Simulation summary

silicon, substitutional Sn paired with substitutional Zn (Sn<sub>Si</sub>–Zn<sub>Si</sub>), lowest formation energy configuration for each q by r2SCAN meta-GGA → algebraically smallest eigenvalue of P<sub>ij</sub>, the elastic dipole tensor, in the -1 charge state with E<sub>F</sub> at the valence-band edge (positive if the crystal expands) 1.7 eV, intermediate principal component of the defect elastic dipole in charge state -1, Fermi energy at the valence-band maximum, positive for a defect that expands the host 10.4 eV, largest principal value of the elastic dipole tensor in charge state -1 with the Fermi level at the VBM (positive for lattice expansion) 10.4 eV